Simulation summary

* clean (100)-oriented TiN surface, reaction [C4H11Si]* + Ru(tmm)(CO)3 → [C4H11Si]Ru(tmm)(CO)2* + CO (Ru(tmm)(CO)3 = tricarbonyl(trimethylenemethane)ruthenium) at a full inhibitor layer of butylsilane (bound by SiH3(nBu) → SiC4H11* + ½ H2; 5.6 per nm²), less one molecule per cell,, 1.78 nm² cell, gas at 10 Pa: transition-state theory on rev-vdW-DF2//r2SCAN+rVV10 (remark: not checked against measurements; from a constrained structure, not a true saddle; the final products' energy is unknown; with estimated vibrations) log10 of the site-normalized net reaction rate in s⁻¹ at 150 °C, with competing channels neglected -53.5, log10 of the site-normalized net reaction rate in s⁻¹ at 250 °C, with competing channels neglected -43.8, log10 of the site-normalized net reaction rate in s⁻¹ at 350 °C, with competing channels neglected -37.1
* (101) face of α-cristobalite (SiO2) bearing 4.9 OCH3 groups per square nanometer, reaction OMe* + MoOCl4 → Cl* + MoOCl3(OMe), 1.63 nm² cell: r2SCAN+rVV10 Mo–O separation at the saddle point for the bond that forms 1.99 Å, Cl–Si separation at the saddle point for the bond that forms 2.15 Å, dTS(O–Si) of the bond cleaved in the reaction 2.09 Å, dTS(Mo–Cl) of the bond cleaved in the reaction 2.73 Å, lower bound on the saddle-point imaginary frequency 60 cm⁻¹, ZPE correction to ETS (reference: separated reactants) 0.01 eV
* a-HfO2 slab with 6.7 surface OH per nm², GeCl4 adsorbed, 1.19 nm² cell, gas at 10 Pa: transition-state theory on rev-vdW-DF2//r2SCAN+rVV10 (remark: not checked against measurements; one patch of a glass that a learned potential made) log10(equilibrium coverage) of the molecularly adsorbed species at 250 °C, as a fraction of sites and with reactions neglected -5.2
* bare (0001) face of ruthenium, reaction Rh(acac)3 → C15H20O6Rh* + H* (by C-H scission; Rh(acac)3 = tris(acetylacetonato)rhodium) at a full inhibitor layer of aniline (bound by aniline → C6H6N* + ½ H2; 1.9 per nm²), less one molecule per cell,, 1.57 nm² cell: r2SCAN+rVV10 (remark: not checked against measurements) energy of the transition state with respect to the separated reactants -1.62 eV, activation barrier relative to the adsorbed state 0.26 eV, ΔETS, inhibited minus uninhibited surface, each at its best site 1.82 eV, energy of the adsorbed products relative to the separated reactants -2.20 eV
* β-Si3N4(0001) with 6.0 OH and 6.0 NH per nm², carrying the product of Mo(cht)(CO)3 → Mo(cht)(CO)2* + CO, reaction Mo(cht)(CO)2* + H2 → MoH(CO)2(cht·H)*, 1.50 nm² cell, gas at 10 Pa: transition-state theory on rev-vdW-DF2//r2SCAN+rVV10 (remark: not checked against measurements; an approximate top, which may be no true saddle; the precursor's own reaction is doubtful; the slab has a lower form; with estimated vibrations) common logarithm of the forward reaction rate coefficient (per second, from the adsorbed state) at 250 °C -3.1
* amorphous WO3 with an OH density of 4.1 nm⁻², as a model of native W oxide, HfCl4 adsorbed on a full inhibitor layer of trimethoxy(propyl)silane (bound by Si(nPr)(OMe)3 + H* → SiC5H13O2* + CH4O; 2.0 per nm²), 1.46 nm² cell, gas at 10 Pa: transition-state theory on rev-vdW-DF2//r2SCAN+rVV10 (remark: not checked against measurements; one patch of a glass that a learned potential made; with estimated vibrations) log10(equilibrium coverage) of the molecularly adsorbed species at 250 °C, as a fraction of sites and with reactions neglected -7.4
* bare (111) face of copper, reaction [C4H9S]* + Ru(EtCp)(NC4H4) → EtCp* + [C4H9S]Ru(NC4H4) (Ru(EtCp)(NC4H4) = (ethylcyclopentadienyl)(pyrrolyl)ruthenium) at a full inhibitor layer of butanethiol (bound by BuSH → C4H9S* + ½ H2; 6.1 per nm²), less one molecule per cell,, 1.48 nm² cell: optB88-vdW//r2SCAN+rVV10 (remark: not checked against measurements) reaction energy from the separated reactants to the separated products 2.67 eV
* bare (110) face of tungsten, (cyclopentadienyl)tris(dimethylamido)zirconium adsorbed on a full inhibitor layer of butanethiol (bound by BuSH → C4H9S* + ½ H2; 6.1 per nm²), less one molecule per cell,, 1.48 nm² cell: optB88-vdW//r2SCAN+rVV10 (remark: not checked against measurements; the reference layer relaxed to a lower form) molecular E_ads, negative for exothermic adsorption -0.84 eV
* bare amorphous Al2O3, tricarbonyl(trimethylenemethane)ruthenium adsorbed on a full inhibitor layer of aniline (bound by aniline → C6H6N* + H*; 2.7 per nm²), 1.11 nm² cell, gas at 10 Pa: transition-state theory on optB88-vdW//r2SCAN+rVV10 (remark: not checked against measurements; one patch of a glass that a learned potential made; with estimated vibrations) log10(equilibrium coverage) of the molecularly adsorbed species at 250 °C, as a fraction of sites and with reactions neglected -2.6
* hydroxylated m-ZrO2(-111) with 4.5 × 10¹⁴ bridging OH/cm², reaction O-H* + Mo(cht)(CO)3 → O-Mo(CO)3(cht·H)* (Mo(cht)(CO)3 = tricarbonyl(cycloheptatriene)molybdenum), 1.33 nm² cell: r2SCAN+rVV10 (remark: not checked against measurements) energy of the adsorbed products relative to the separated reactants -0.72 eV
* bare Pt(111), H2O adsorbed on a full inhibitor layer of bis(dimethylamino)dimethylsilane (bound by SiMe2(NMe2)2 → SiC6H17N2* + ½ H2; 1.2 per nm²), 1.67 nm² cell, gas at 10 Pa: transition-state theory on r2SCAN+rVV10 (remark: this method missed its lab check on layers' densities and losses) log10(equilibrium coverage) of the molecularly adsorbed species at 250 °C, as a fraction of sites and with reactions neglected -4.9
* native oxide of molybdenum, modeled as amorphous MoO3 with 4.1 OH per nm², reaction O-[C4H12NSi]* + MoO2Cl2 → O-MoOCl2(O[C4H12NSi])* at a full inhibitor layer of bis(dimethylamino)dimethylsilane (bound by SiMe2(NMe2)2 + H* → SiC4H12N* + C2H7N; 2.0 per nm²), 1.46 nm² cell, gas at 10 Pa: transition-state theory on rev-vdW-DF2//r2SCAN+rVV10 (remark: not checked against measurements; one patch of a glass that a learned potential made; with estimated vibrations) common logarithm of the forward reaction rate coefficient (per second, from the adsorbed state) at 400 °C 0.9
* wurtzite CoO(0001) with 5.7 bridging OH per nm² (a model of native cobalt oxide), reaction Mo(PhEt)2 → Mo(PhEt)* + PhEt (Mo(PhEt)2 = bis(ethylbenzene)molybdenum), 1.40 nm² cell, gas at 10 Pa: transition-state theory on optB88-vdW//r2SCAN+rVV10 (remark: r2SCAN+rVV10 missed its lab check on sticking probabilities; a lower path may exist; this method nearly closes the oxide's gap) Ea(from adsorbed state, 250 °C) in the Arrhenius rate law 0.73 eV, common logarithm of the forward reaction rate coefficient (per second, from the adsorbed state) at 250 °C 6.2, log10 of the rate constant of the reverse reaction in s⁻¹ at 250 °C -2.8, log10 of the fraction of impinging molecules that react at 250 °C -1.4
* (2×1)-O/Mo(110) with 1/2 ML of O at 3-fold sites, MoO2Cl2 adsorbed on a full inhibitor layer of (dimethylamino)trimethylsilane (bound by SiMe3(NMe2) → SiC3H9* + C2H6N*; 1.1 per nm²), less one molecule per cell,, 1.82 nm² cell, gas at 10 Pa: transition-state theory on r2SCAN+rVV10 (remark: not checked against measurements; with estimated vibrations) log10(equilibrium coverage) of the molecularly adsorbed species at 400 °C, as a fraction of sites and with reactions neglected 0.0